Computed values

compound  space group  theory  mean distance from the Hg site to its 6 nearest neighbours [Å]
Mg2Hg4TeSSe4  C2/m  r2SCAN  2.889
ordered HgSe0.6Te0.4  C2/m  r2SCAN  2.955
Pb5HgTe6  C2/m  r2SCAN  3.142
Mg5HgO6  P2/m  r2SCAN  2.340